Relaxed structures from a DFT study of these cases:
- a C vacancy with added H near the interface of nitrided SiO2 on the polar faces of 4H-SiC
- a C vacancy near the interface of nitrided SiO2 on the polar faces of 4H-SiC

They can include metastable forms and reference structures, such as a clean host or a free molecule. Learned potentials proposed many of the starting structures, and made any amorphous part.

A periodic cell (C82H4N13O62Si122, net moment 1 μB), relaxed in HSE06:
283
Lattice="11.0972 0 0 -0.4268 11.089 0 -0.4669 -0.38 26.8402" pbc="T T T"
C 7.99 0.692 0.555
C 2.032 2.053 0.726
C 3.289 7.283 0.699
C 0.205 7.936 0.689
C 10.131 2.931 0.816
C 6.339 6.51 0.763
N 5.01 1.369 0.94
C 1.216 5.051 0.876
N 8.374 8.776 0.903
N 5.408 9.557 0.884
N 10.544 10.961 0.913
N 7.098 3.6 0.989
N 4.199 4.276 0.987
N 9.246 5.814 1.025
N 2.452 10.24 0.955
Si 9.73 1.124 1.322
Si 5.029 7.845 1.297
Si 1.993 8.541 1.339
Si 10.045 9.278 1.308
Si 7.106 9.997 1.268
Si 1.579 0.315 1.368
Si 6.685 1.895 1.364
Si 3.764 2.582 1.375
Si 0.768 3.325 1.437
Si 8.776 4.127 1.45
Si 2.95 5.507 1.433
Si 8.047 7.067 1.42
Si 4.142 10.75 1.374
Si 5.845 4.77 1.451
Si -0.162 6.24 1.477
C 9.682 1.123 3.222
C 4.996 7.763 3.207
C 1.992 8.485 3.232
C 10.124 9.229 3.216
C 7.132 10.019 3.193
C 1.579 0.371 3.253
C 6.714 1.849 3.251
C 3.717 2.584 3.266
C 0.749 3.326 3.3
C 8.832 4.078 3.315
C 5.859 4.82 3.315
C 2.887 5.552 3.297
C -0.124 6.276 3.323
C 7.979 7.048 3.292
C 4.146 10.725 3.255
Si 6.284 0.133 3.878
Si 3.29 0.863 3.887
Si 0.297 1.598 3.883
Si 8.409 2.342 3.901
Si 5.43 3.081 3.907
Si 2.457 3.819 3.918
Si 10.548 4.55 3.93
Si 7.559 5.32 3.935
Si 4.585 6.054 3.914
Si 1.589 6.767 3.898
Si 9.69 7.529 3.914
Si 6.699 8.29 3.87
Si 3.712 8.995 3.859
Si 0.72 9.729 3.868
Si 8.839 10.477 3.855
C 6.289 0.133 5.771
C 3.293 0.869 5.773
C 0.294 1.603 5.767
C 8.416 2.339 5.795
C 5.437 3.086 5.796
C 2.451 3.822 5.8
C 10.549 4.556 5.808
C 7.56 5.316 5.814
C 4.581 6.055 5.8
C 1.583 6.759 5.774
C 9.689 7.528 5.799
C 6.694 8.275 5.779
C 3.712 8.993 5.76
C 0.725 9.725 5.759
C 8.836 10.469 5.763
Si 1.576 0.371 6.359
Si 9.695 1.097 6.402
Si 6.711 1.851 6.422
Si 3.732 2.591 6.411
Si 0.739 3.323 6.41
Si 8.835 4.073 6.413
Si 5.854 4.817 6.429
Si 2.876 5.55 6.414
Si -0.128 6.289 6.408
Si 7.979 7.043 6.426
Si 4.992 7.779 6.42
Si 2 8.476 6.366
Si 10.119 9.249 6.414
Si 7.127 9.991 6.415
Si 4.156 10.727 6.372
C 1.583 0.37 8.228
C 1.99 8.456 8.232
C 9.705 1.086 8.287
C 6.711 1.854 8.314
C 3.74 2.598 8.291
C 0.744 3.32 8.293
C 8.832 4.078 8.285
C 5.85 4.82 8.318
C 2.877 5.552 8.295
C -0.134 6.294 8.286
C 7.981 7.043 8.319
C 4.984 7.779 8.315
C 10.122 9.254 8.312
C 7.116 9.99 8.315
C 4.157 10.734 8.255
Si 2.432 10.194 8.717
Si -0.079 -0.12 8.945
Si 7.997 0.622 8.943
Si 4.998 1.362 8.942
Si 2.05 2.062 8.891
Si 10.101 2.825 8.87
Si 7.134 3.588 8.941
Si 1.164 5.081 8.891
Si 9.267 5.797 8.935
Si 6.268 6.551 8.95
Si 3.275 7.275 8.944
Si 0.293 8.008 8.938
Si 8.408 8.774 8.947
Si 4.145 4.324 8.952
Si 5.391 9.504 8.955
H 2.378 9.994 10.175
C 10.099 2.824 10.718
C 8.021 0.631 10.839
C 5.01 1.397 10.841
C 2.076 2.056 10.754
C 7.143 3.606 10.834
C 1.163 5.094 10.753
C 9.264 5.797 10.836
C 6.262 6.572 10.845
C 8.393 8.8 10.842
C 0.028 -0.123 10.86
C 4.149 4.348 10.863
C 3.254 7.283 10.86
C 0.257 7.995 10.855
C 5.287 9.54 10.866
Si 0.746 3.314 11.149
Si 9.775 1.125 11.445
Si 6.722 1.878 11.449
Si 8.871 4.057 11.438
Si 7.986 7.057 11.438
Si 3.72 2.623 11.471
Si 5.868 4.838 11.481
Si 2.833 5.544 11.496
Si -0.127 6.257 11.493
Si 4.952 7.779 11.499
Si 10.13 9.284 11.485
Si 7.07 10.022 11.464
Si 1.787 0.381 11.634
Si 1.927 8.423 11.581
Si 3.999 10.848 11.581
C 0.744 3.315 12.874
C 9.744 1.163 13.338
C 6.693 1.884 13.32
C 7.999 7.06 13.303
C 7.103 10.013 13.348
C 3.696 2.61 13.391
C 8.908 4.046 13.354
C 5.908 4.837 13.393
C 2.823 5.5 13.434
C -0.13 6.243 13.447
C 4.959 7.726 13.42
C 1.956 8.455 13.446
C 10.12 9.308 13.398
C 4.139 10.723 13.449
C 1.601 0.423 13.598
Si 0.365 1.84 13.92
Si 8.421 2.353 13.923
Si 2.214 3.735 13.892
Si -0.37 4.376 13.894
Si 7.669 5.33 13.921
Si 8.807 10.55 13.946
Si 6.265 0.167 13.978
Si 5.433 3.133 13.999
Si 9.679 7.577 13.964
Si 6.695 8.264 13.969
Si 3.68 8.978 13.97
Si 3.342 0.902 14.091
Si 4.552 5.963 14.056
Si 1.558 6.705 14.121
Si 0.716 9.737 14.116
C 0.732 3.316 15.19
H 6.709 8.257 15.449
O 7.958 5.449 15.535
O 8.423 2.192 15.562
O 3.486 8.907 15.591
O 8.562 10.736 15.58
N 6.329 0.433 15.716
O 3.661 1.013 15.705
O 4.551 5.679 15.697
N 9.512 7.763 15.678
N 5.405 3.123 15.761
N 1.621 6.757 15.896
N 0.736 9.401 15.854
Si 7.953 0.765 16.201
Si 5.098 1.495 16.325
H 0.713 3.298 16.277
Si 2.125 8.4 16.315
Si 8.988 6.309 16.436
Si 5.018 4.506 16.739
O 10.347 5.425 16.722
Si -0.622 8.754 16.722
Si 0.596 6.232 17.207
O 6.12 5.186 17.721
O 0.014 7.659 17.749
O 7.956 0.879 17.779
O 3.925 3.935 17.837
O 8.223 6.768 17.752
O 2.578 8.389 17.842
O 9.772 9.68 17.845
O 4.966 1.554 17.942
Si 6.88 6.353 18.532
O 1.147 5.636 18.633
O 5.969 7.681 18.699
O 0.295 0.647 18.823
Si 4.013 2.599 18.764
O 2.542 1.966 18.95
Si 10.021 10.473 19.225
Si 7.636 0.385 19.273
O 6.044 10.341 19.31
Si 2.471 8.839 19.37
O 2.074 10.405 19.379
Si 1.736 0.73 19.562
Si 5.544 8.845 19.74
O 9.014 -0.241 19.793
O 7.444 5.812 19.938
Si 0.681 6.368 20.044
O 3.956 8.779 19.99
O 7.412 1.725 20.142
O 10.142 6.211 20.141
O 1.437 7.824 20.111
O 4.607 2.82 20.24
O -0.369 9.823 20.569
Si 8.805 5.509 20.759
O 8.923 3.882 20.858
O 6.229 8.466 21.143
O 1.431 0.873 21.16
Si 7.917 2.702 21.341
O 1.188 5.648 21.408
Si 5.126 2.618 21.752
Si 0.218 10.694 21.829
O 6.548 3.381 21.901
O 5.436 1.079 22.169
O 8.566 6.107 22.23
O 7.626 10.412 22.169
O 8.643 1.833 22.501
Si 6.622 9.205 22.505
O 10.538 0.073 22.773
O 3.995 3.122 22.771
O 1.268 9.93 22.799
Si 8.981 0.332 23.006
Si 1.291 5.771 23.009
O 5.336 9.817 23.257
O 7.342 8.147 23.442
Si 5.292 0.238 23.544
O 1.837 4.364 23.549
Si 7.729 6.596 23.498
O 2.337 6.913 23.459
O 6.396 5.699 23.686
O -0.096 6.108 23.754
O 3.736 0.213 23.888
Si 3.188 3.662 24.048
Si 2.04 10.362 24.162
O 8.632 0.014 24.572
O 4.582 7.316 24.687
O 6.152 0.864 24.786
O 4.195 4.684 24.792
Si 5.291 5.864 24.839
O 8.638 6.528 24.812
Si 2.988 7.522 24.795
O 2.558 9.053 24.927
O 1.515 0.138 25.13
O 2.651 2.537 25.079
Si 10.123 6.042 25.109
O -0.046 2.165 25.229
O 8.279 2.359 25.366
Si 7.611 0.859 25.52
O 9.977 4.465 25.487
Si 1.43 1.655 25.691
Si 9.738 2.906 25.84
O 2.541 6.713 26.136
O -0.298 7.133 26.138
O 6.109 5.874 26.224
H 0.786 4.676 26.627

A periodic cell (C82H4N13O62Si122, net moment 1 μB), relaxed in HSE06:
283
Lattice="11.0972 0 0 -0.4268 11.089 0 -0.4669 -0.38 26.8402" pbc="T T T"
C 8.01 0.71 0.56
C 2.051 2.069 0.734
C 3.308 7.301 0.708
C 0.225 7.953 0.7
C 10.15 2.947 0.823
C 6.356 6.528 0.767
N 5.029 1.389 0.95
C 1.235 5.068 0.891
N 8.399 8.796 0.911
N 5.428 9.576 0.892
N 10.567 10.978 0.923
N 7.119 3.622 0.993
N 4.215 4.296 0.999
N 9.272 5.834 1.034
N 2.473 10.258 0.966
Si 9.753 1.142 1.33
Si 5.047 7.865 1.306
Si 10.07 9.296 1.321
Si 7.128 10.016 1.274
Si 1.6 0.332 1.383
Si 6.706 1.915 1.368
Si 3.782 2.6 1.385
Si 0.786 3.34 1.448
Si 2.966 5.528 1.449
Si 8.069 7.087 1.422
Si 2.013 8.56 1.352
Si 4.162 10.769 1.386
Si 8.798 4.147 1.455
Si 5.865 4.79 1.457
Si -0.137 6.26 1.493
C 9.711 1.143 3.232
C 5.015 7.784 3.216
C 2.014 8.509 3.248
C 10.153 9.248 3.231
C 7.158 10.038 3.196
C 1.603 0.388 3.269
C 6.738 1.871 3.253
C 3.735 2.604 3.277
C 0.769 3.342 3.314
C 8.856 4.1 3.318
C 5.879 4.84 3.32
C 2.903 5.578 3.315
C -0.095 6.3 3.343
C 8.002 7.068 3.295
C 4.168 10.745 3.268
Si 6.31 0.153 3.878
Si 3.311 0.882 3.905
Si 0.329 1.612 3.908
Si 8.436 2.364 3.901
Si 5.451 3.101 3.909
Si 2.476 3.843 3.929
Si 10.572 4.572 3.941
Si 7.58 5.34 3.936
Si 4.605 6.074 3.92
Si 1.615 6.803 3.933
Si 9.712 7.55 3.924
Si 6.721 8.309 3.872
Si 3.732 9.016 3.877
Si 0.749 9.75 3.896
Si 8.866 10.496 3.859
C 6.321 0.153 5.764
C 3.32 0.886 5.794
C 0.337 1.611 5.803
C 8.448 2.362 5.79
C 5.457 3.104 5.795
C 2.468 3.85 5.809
C 10.575 4.582 5.817
C 7.58 5.335 5.814
C 4.6 6.073 5.803
C 1.613 6.814 5.826
C 9.711 7.549 5.809
C 6.717 8.292 5.777
C 3.737 9.017 5.78
C 0.757 9.749 5.797
C 8.87 10.488 5.762
Si 1.625 0.373 6.431
Si 9.722 1.117 6.402
Si 6.741 1.873 6.406
Si 3.748 2.615 6.413
Si 0.76 3.345 6.422
Si 8.858 4.096 6.412
Si 5.872 4.835 6.426
Si 2.896 5.578 6.429
Si -0.104 6.318 6.425
Si 8 7.061 6.426
Si 5.014 7.793 6.42
Si 10.146 9.269 6.426
Si 7.161 10.01 6.399
Si 4.19 10.748 6.381
Si 2.04 8.541 6.456
C 4.236 10.76 8.24
C 1.647 0.362 8.332
C 9.726 1.107 8.28
C 6.747 1.884 8.29
C 3.747 2.621 8.288
C 0.754 3.346 8.302
C 8.849 4.102 8.281
C 5.861 4.833 8.312
C 2.89 5.578 8.309
C -0.112 6.326 8.3
C 7.997 7.054 8.317
C 5.006 7.784 8.308
C 10.15 9.27 8.322
C 7.168 10.002 8.288
C 2.046 8.553 8.377
Si 8.012 0.637 8.923
Si 5.037 1.399 8.897
Si 2.052 2.09 8.905
Si 10.107 2.845 8.868
Si 7.15 3.609 8.929
Si 1.175 5.105 8.902
Si 9.282 5.816 8.938
Si 6.283 6.557 8.944
Si 8.437 8.78 8.94
Si 5.464 9.501 8.91
Si -0.073 -0.101 8.954
Si 4.155 4.341 8.951
Si 3.299 7.294 8.975
Si 0.318 8.037 8.972
Si 2.604 10.287 9.009
C 10.07 2.836 10.715
C 7.977 0.637 10.815
C 4.988 1.397 10.781
C 2.028 2.086 10.762
C 7.125 3.604 10.82
C 1.148 5.112 10.765
C 9.246 5.792 10.838
C 6.256 6.554 10.839
C 8.399 8.784 10.831
C 5.396 9.489 10.8
C -0.109 -0.099 10.856
C 4.135 4.337 10.858
C 3.255 7.276 10.883
C 0.224 7.984 10.874
Si 0.709 3.342 11.157
Si 4.033 10.74 11.242
Si 9.69 1.146 11.437
Si 6.681 1.878 11.411
Si 8.842 4.059 11.437
Si 7.971 7.051 11.436
Si 7.09 10.005 11.428
Si 3.693 2.604 11.45
Si 5.851 4.828 11.474
Si 2.826 5.533 11.507
Si -0.159 6.253 11.504
Si 4.966 7.768 11.487
Si 10.095 9.279 11.489
H 1.8 9.958 11.51
Si 1.522 0.467 11.62
Si 1.884 8.374 11.591
C 0.69 3.318 12.882
C 4.014 10.683 13.218
C 9.679 1.166 13.333
C 6.631 1.877 13.275
C 7.964 7.056 13.3
C 7.056 10.006 13.307
C 3.649 2.603 13.355
C 8.861 4.037 13.355
C 5.875 4.827 13.388
C 2.792 5.486 13.442
C 4.931 7.72 13.408
C 1.901 8.418 13.446
C 10.069 9.305 13.396
C -0.171 6.234 13.458
C 1.51 0.429 13.567
Si 6.171 0.146 13.861
Si 0.294 1.847 13.933
Si 8.349 2.343 13.91
Si 2.172 3.722 13.888
Si 10.677 4.374 13.905
Si 7.631 5.326 13.922
Si 3.624 8.966 13.906
Si 8.748 10.548 13.931
Si 3.278 0.876 13.967
Si 5.38 3.12 13.972
Si 9.64 7.573 13.967
Si 6.659 8.266 13.956
Si 4.523 5.954 14.054
Si 1.522 6.688 14.13
Si 0.666 9.727 14.102
C 0.686 3.315 15.198
H 6.685 8.277 15.436
O 8.313 2.163 15.545
O 7.934 5.446 15.533
O 3.449 8.95 15.538
N 6.22 0.384 15.616
O 3.598 0.947 15.585
O 8.482 10.714 15.562
N 5.333 3.091 15.734
O 4.536 5.669 15.694
N 9.48 7.763 15.679
N 0.702 9.408 15.839
N 1.602 6.767 15.897
Si 7.836 0.721 16.149
Si 5.004 1.449 16.253
H 0.67 3.294 16.285
Si 2.106 8.422 16.288
Si 8.959 6.31 16.439
Si 4.992 4.481 16.727
O 10.324 5.434 16.725
Si 10.449 8.755 16.715
Si 0.576 6.242 17.206
O 7.808 0.827 17.728
O 6.101 5.158 17.711
O -0.007 7.667 17.745
O 3.906 3.915 17.832
O 8.183 6.766 17.75
O 2.565 8.42 17.815
O 9.745 9.685 17.832
O 4.856 1.491 17.87
Si 6.847 6.332 18.531
O 1.13 5.642 18.629
Si 3.968 2.562 18.733
O 5.924 7.65 18.716
O 0.249 0.655 18.818
O 2.481 1.977 18.93
Si 7.571 0.366 19.245
Si 9.981 10.478 19.215
O 5.989 10.317 19.327
Si 2.433 8.848 19.351
O 2.034 10.413 19.366
Si 1.692 0.736 19.551
O 8.962 -0.238 19.748
Si 5.497 8.82 19.754
O 7.421 5.799 19.936
Si 0.657 6.371 20.039
O 3.907 8.764 19.992
O 7.374 1.719 20.103
O 10.12 6.198 20.131
O 1.394 7.836 20.087
O 4.585 2.741 20.207
O -0.415 9.841 20.57
O 8.902 3.863 20.831
Si 8.786 5.492 20.75
O 1.403 0.881 21.151
O 6.175 8.45 21.163
Si 7.882 2.69 21.305
O 1.174 5.668 21.407
Si 5.104 2.599 21.727
Si 0.193 10.706 21.827
O 6.516 3.383 21.853
O 7.631 10.384 22.147
O 5.44 1.075 22.18
O 8.564 6.079 22.229
O 8.594 1.819 22.473
Si 6.614 9.195 22.509
O 3.975 3.122 22.741
O 10.52 0.096 22.774
O 1.247 9.947 22.797
Si 8.955 0.328 22.989
Si 1.288 5.78 23.009
O 5.356 9.827 23.292
O 7.346 8.132 23.431
O 1.833 4.368 23.54
Si 7.736 6.582 23.498
O 2.342 6.912 23.461
Si 5.296 0.245 23.561
O 6.404 5.686 23.694
O -0.092 6.123 23.762
O 3.734 0.212 23.884
Si 3.187 3.664 24.031
Si 2.033 10.367 24.158
O 8.603 0.015 24.554
O 4.588 7.317 24.678
O 6.144 0.888 24.805
O 4.197 4.683 24.773
Si 5.292 5.864 24.839
O 8.645 6.531 24.814
Si 2.994 7.527 24.795
O 2.553 9.055 24.917
O 1.521 0.144 25.139
O 2.66 2.541 25.069
Si 10.132 6.054 25.12
O -0.031 2.175 25.235
O 8.3 2.364 25.366
Si 7.613 0.872 25.523
O 9.993 4.476 25.495
Si 1.444 1.663 25.697
Si 9.755 2.917 25.847
O 2.558 6.727 26.146
O -0.289 7.147 26.149
O 6.106 5.881 26.226
H 0.805 4.694 26.642

A periodic cell (C82H4N13O62Si122, charge -1), relaxed in HSE06:
283
Lattice="11.0972 0 0 -0.4268 11.089 0 -0.4669 -0.38 26.8402" pbc="T T T"
C 7.976 0.709 0.545
C 2.018 2.071 0.719
C 3.276 7.302 0.697
C 0.191 7.957 0.684
C 10.116 2.949 0.806
C 6.322 6.53 0.761
N 4.994 1.387 0.932
C 1.202 5.073 0.867
N 8.358 8.796 0.898
N 5.393 9.575 0.879
N 2.438 10.259 0.948
N 10.53 10.98 0.903
N 7.08 3.619 0.979
N 4.182 4.297 0.981
N 9.233 5.835 1.016
Si 9.715 1.142 1.315
Si 5.012 7.865 1.303
Si 1.979 8.561 1.339
Si 10.031 9.298 1.305
Si 7.089 10.016 1.269
Si 1.564 0.334 1.366
Si 6.669 1.912 1.359
Si 3.749 2.601 1.373
Si 0.754 3.346 1.427
Si 8.76 4.147 1.441
Si 5.829 4.789 1.448
Si 2.934 5.529 1.435
Si 8.031 7.088 1.417
Si 4.127 10.768 1.375
Si -0.175 6.262 1.473
C 1.563 0.392 3.246
C 9.664 1.142 3.208
C 6.697 1.866 3.244
C 4.978 7.786 3.21
C 1.978 8.507 3.229
C 10.109 9.249 3.208
C 7.113 10.04 3.191
C 3.702 2.605 3.258
C 0.734 3.351 3.285
C 8.815 4.098 3.301
C 5.842 4.842 3.308
C 2.87 5.577 3.295
C -0.136 6.3 3.316
C 7.962 7.068 3.285
C 4.129 10.743 3.253
Si 6.262 0.151 3.887
Si 3.276 0.883 3.886
Si 0.279 1.622 3.868
Si 8.392 2.362 3.893
Si 5.417 3.101 3.902
Si 2.442 3.843 3.912
Si 10.531 4.574 3.918
Si 7.543 5.34 3.929
Si 4.569 6.076 3.916
Si 1.575 6.796 3.908
Si 9.673 7.549 3.908
Si 6.683 8.31 3.873
Si 3.693 9.018 3.873
Si 0.705 9.748 3.869
Si 8.822 10.497 3.851
C 0.271 1.633 5.738
C 6.258 0.148 5.782
C 3.278 0.892 5.766
C 8.396 2.358 5.78
C 5.427 3.107 5.782
C 2.437 3.849 5.787
C 10.528 4.584 5.786
C 7.544 5.336 5.804
C 4.566 6.077 5.798
C 1.569 6.797 5.787
C 9.67 7.546 5.785
C 6.677 8.294 5.776
C 3.691 9.017 5.774
C 0.707 9.748 5.754
C 8.818 10.488 5.752
Si 1.554 0.401 6.341
Si 9.678 1.118 6.388
Si 6.694 1.868 6.422
Si 3.723 2.616 6.398
Si 0.716 3.354 6.383
Si 8.819 4.091 6.403
Si 5.84 4.836 6.426
Si 2.86 5.577 6.417
Si -0.147 6.313 6.404
Si 7.964 7.061 6.423
Si 4.974 7.801 6.43
Si 1.983 8.52 6.412
Si 10.102 9.264 6.406
Si 7.109 10.01 6.417
Si 4.119 10.746 6.414
C 1.54 0.424 8.175
C 0.719 3.364 8.248
C 9.685 1.105 8.262
C 6.697 1.866 8.307
C 3.737 2.626 8.265
C 8.818 4.089 8.27
C 5.841 4.836 8.31
C 2.865 5.582 8.294
C -0.155 6.312 8.273
C 7.967 7.054 8.311
C 4.969 7.799 8.32
C 1.97 8.513 8.29
C 10.104 9.258 8.288
C 7.101 10.004 8.309
C 4.106 10.749 8.307
Si 2.024 2.115 8.817
Si -0.103 -0.112 8.91
Si 7.99 0.635 8.938
Si 10.095 2.838 8.85
Si 7.124 3.597 8.935
Si 4.136 4.345 8.948
Si 1.147 5.112 8.878
Si 9.252 5.804 8.93
Si 6.255 6.566 8.95
Si 8.398 8.784 8.944
Si 2.338 10.279 8.872
Si 4.985 1.379 8.951
Si 3.256 7.31 8.964
Si 0.269 8.015 8.956
Si 5.377 9.525 8.966
C 2.11 2.236 10.646
C 10.122 2.824 10.695
C 1.156 5.142 10.739
C 8.059 0.629 10.83
C 5.04 1.415 10.845
C 7.147 3.602 10.823
C 9.243 5.772 10.825
C 6.258 6.573 10.841
C 8.397 8.786 10.836
C -0.36 10.91 10.792
C 4.158 4.361 10.855
C 3.247 7.301 10.872
C 0.2 7.93 10.862
C 5.337 9.538 10.869
Si 0.749 3.391 11.126
Si 1.74 10.587 11.11
H 1.632 1.431 11.203
Si 9.853 1.101 11.427
Si 6.75 1.875 11.445
Si 8.874 4.037 11.425
Si 7.984 7.047 11.434
Si 3.738 2.632 11.475
Si 5.873 4.838 11.472
Si 2.838 5.554 11.493
Si -0.162 6.238 11.494
Si 4.955 7.785 11.502
Si 10.135 9.264 11.478
Si 7.102 10.017 11.461
Si 1.863 8.39 11.601
Si 4.081 10.847 11.574
C 0.77 3.276 12.847
C 9.781 1.137 13.315
C 6.718 1.865 13.316
C 8.923 4.02 13.336
C 8.009 7.038 13.299
C 7.13 9.998 13.347
C 3.707 2.584 13.389
C 5.918 4.818 13.381
C 2.833 5.477 13.425
C -0.129 6.205 13.445
C 4.972 7.712 13.419
C 10.138 9.28 13.397
C 1.954 8.401 13.475
C 4.162 10.703 13.453
C 1.626 0.363 13.766
Si 0.434 1.765 13.889
Si 8.457 2.324 13.901
Si 2.229 3.706 13.877
Si -0.348 4.328 13.879
Si 7.681 5.303 13.906
Si 8.843 10.529 13.934
Si 6.286 0.146 13.978
Si 5.447 3.11 13.985
Si 4.561 5.946 14.041
Si 9.693 7.552 13.96
Si 6.71 8.25 13.962
Si 3.679 8.955 13.968
Si 3.329 0.861 14.102
Si 1.562 6.666 14.125
Si 0.738 9.732 14.144
C 0.75 3.293 15.16
H 6.725 8.242 15.443
O 8.47 2.174 15.545
O 7.957 5.408 15.526
O 3.491 8.867 15.595
O 8.606 10.717 15.575
N 6.379 0.419 15.718
O 3.729 1.005 15.711
O 4.565 5.665 15.685
N 9.519 7.714 15.681
N 5.447 3.115 15.752
N 1.626 6.69 15.906
N 0.739 9.322 15.888
Si 8.002 0.75 16.185
H 0.735 3.277 16.248
Si 5.152 1.485 16.318
Si 2.131 8.34 16.309
Si 8.994 6.259 16.426
Si 5.027 4.488 16.719
O 10.343 5.366 16.73
Si -0.613 8.689 16.737
Si 0.597 6.171 17.207
O 6.108 5.168 17.731
O 8.231 6.719 17.747
O 8.006 0.874 17.769
O 3.923 3.91 17.809
O 0.004 7.586 17.773
O 2.596 8.306 17.84
O 5.023 1.556 17.943
O 9.765 9.613 17.863
Si 6.881 6.337 18.52
O 1.144 5.582 18.645
Si 4.024 2.576 18.734
O 5.983 7.676 18.68
O 0.294 0.607 18.805
O 2.561 1.915 18.907
Si 10.019 10.437 19.217
Si 7.652 0.378 19.25
Si 2.48 8.797 19.35
O 6.054 10.337 19.285
O 2.069 10.358 19.345
Si 1.745 0.69 19.522
Si 5.553 8.842 19.714
O 9.018 -0.256 19.796
O 7.431 5.815 19.943
Si 0.676 6.346 20.033
O 3.966 8.769 19.978
O 7.414 1.712 20.13
O 10.135 6.204 20.145
O 1.449 7.793 20.113
O 4.581 2.817 20.227
O -0.372 9.801 20.573
O 8.912 3.878 20.848
Si 8.795 5.506 20.753
O 1.45 0.847 21.125
O 6.24 8.473 21.122
Si 7.904 2.697 21.324
O 1.172 5.633 21.41
Si 5.108 2.62 21.733
Si 0.22 10.691 21.812
O 6.534 3.377 21.878
O 5.417 1.081 22.155
O 8.559 6.096 22.231
O 7.63 10.413 22.172
O 8.627 1.838 22.496
Si 6.619 9.208 22.488
O 10.541 0.098 22.75
O 3.986 3.131 22.762
O 1.258 9.934 22.801
Si 8.983 0.341 22.999
Si 1.276 5.775 23.006
O 5.328 9.819 23.234
O 7.328 8.145 23.428
Si 5.286 0.239 23.528
Si 7.72 6.596 23.491
O 2.318 6.922 23.454
O 1.828 4.373 23.557
O 6.389 5.698 23.685
O -0.109 6.116 23.752
O 3.732 0.214 23.886
Si 3.182 3.668 24.043
Si 2.03 10.37 24.16
O 8.64 0.027 24.568
O 4.568 7.323 24.661
O 6.153 0.862 24.766
O 4.189 4.689 24.787
Si 5.279 5.875 24.833
O 8.627 6.543 24.808
Si 2.975 7.53 24.788
O 2.547 9.061 24.925
O 1.505 0.151 25.124
O 2.646 2.54 25.07
Si 10.111 6.056 25.108
O -0.055 2.181 25.22
O 8.269 2.369 25.353
Si 7.607 0.867 25.512
O 9.961 4.478 25.478
Si 1.42 1.667 25.687
Si 9.727 2.919 25.833
O 2.54 6.724 26.132
O -0.309 7.151 26.131
O 6.09 5.901 26.219
H 0.78 4.703 26.618
